DFT results

Crystal  Case  Theory  Wiberg index W_La–F  La–hydroxido Wiberg BO  Smallest La–O(water) Wiberg bond index (WBI)  Largest Wiberg index between lanthanum and any aqua ligand
[LaF2(OH)(H2O)5] species in an aqueous medium  distorted square antiprismatic, singlet  ωB97M-V/SMD//B3LYP-D4 with no outer waters  0.53  0.32  0.14  0.24